[DD-r2SCANH with spin-orbit coupling] rhombohedral Pt3Ca2O8 in R-3m, No. 166: lowest direct band-to-band transition energy minus band gap in DD-r2SCANH = 0.16 eV